Simulation summary

GGA-PBEsol predicts that RbMgCsF<sub>4</sub> in I4mm, No. 107 has a direction-averaged hole mass m<sub>h</sub> (harmonic mean) of 2.076 mₑ, a Hill shear modulus of 17.92 GPa, a VRH-averaged elastic modulus E of 46.21 GPa, a C11 of 75.87 GPa and a C12 of 29.79 GPa.
mBEEF gives CdSnSSe in P-6m2, No. 187 (remark: doubtful: the gap is so narrow that the bands may be inverted) a direction-averaged hole mass m<sub>h</sub> (harmonic mean) of 0.318 mₑ.
r²SCAN+SOC gives AgAl<sub>3</sub>As<sub>2</sub>Se<sub>2</sub> in P-4m2, No. 115 a direction-averaged hole mass m<sub>h</sub> (harmonic mean) of 0.389 mₑ.
r²SCAN gives Na<sub>2</sub>LiH<sub>3</sub>I<sub>2</sub>ClBr<sub>3</sub> in P1, No. 1 (remark: doubtful) a direction-averaged hole mass m<sub>h</sub> (harmonic mean) of 1.183 mₑ.
mBEEF gives BaSrCdTeO<sub>6</sub> in Cm, No. 8 (remark: doubtful) a direction-averaged hole mass m<sub>h</sub> (harmonic mean) of 2.239 mₑ.
r²SCAN predicts that SrGeV<sub>2</sub>O<sub>8</sub> in P-3, No. 147 (remark: doubtful) has a direction-averaged hole mass m<sub>h</sub> (harmonic mean) of 2.737 mₑ.
r²SCAN+D3(BJ) gives Ca2V2O7 in C2/m (remark: doubtful) a direction-averaged hole mass m<sub>h</sub> (harmonic mean) of 3.567 mₑ.
rSCAN gives SrSn<sub>2</sub>Te<sub>3</sub> in P-3m1, No. 164 a direction-averaged hole mass m<sub>h</sub> (harmonic mean) of 0.173 mₑ.
r²SCAN predicts that Cu<sub>2</sub>Hg<sub>2</sub>Sc<sub>2</sub>TeS<sub>5</sub> in P1, No. 1 (remark: doubtful) has a direction-averaged hole mass m<sub>h</sub> (harmonic mean) of 1.084 mₑ.
GGA-PBEsol predicts that KLaGeF<sub>6</sub> in P3, No. 143 has a direction-averaged hole mass m<sub>h</sub> (harmonic mean) of 2.720 mₑ, a Hill shear modulus of 20.65 GPa, a VRH-averaged elastic modulus E of 53.29 GPa, a C11 of 66.22 GPa and a C12 of 23.45 GPa.
r²SCAN gives TiSi<sub>2</sub>C<sub>3</sub> in P3m1, No. 156 a direction-averaged hole mass m<sub>h</sub> (harmonic mean) of 0.779 mₑ.
GGA-PBEsol gives In<sub>2</sub>Ga<sub>3</sub>P<sub>3</sub>Te<sub>2</sub>Se in Pmm2, No. 25 (remark: doubtful: the gap is so narrow that the bands may be inverted) a direction-averaged hole mass m<sub>h</sub> (harmonic mean) of 0.421 mₑ.